First-principles data

formula, space group, case, method, remark, energy cost of forming a single kink [meV], "average distance between independent, thermally generated kinks as estimated at 25 °C [nm]", "average distance between independent, thermally generated kinks as estimated at 200 °C [nm]", "average distance between independent, thermally generated kinks as estimated at 400 °C [nm]"
platinum (Pt), Fm-3m, "kink on the close-packed B-type step (triangular microfacet) on the (111) surface, using the kinked (17 19 9) surface without reconstruction, kink separation 12.5 Å, terraces of width 8.0 Å", PBEsol, the same calculation in r2SCAN+rVV10 missed its lab check; not converged with the slab's thickness or the k-mesh, 312, 26000, 290, 30
copper (Cu), Fm-3m, "kink in a step parallel to the [1-10] direction on the (110) facet, using the kinked (10 11 -2) surface without reconstruction, kink separation 10.1 Å, terraces of width 9.4 Å", RPBE on rescaled PBEsol geometries, the same calculation in r2SCAN+rVV10 missed its lab check; not converged with the slab's thickness or the k-mesh, 138, 27, 4.0, 1.6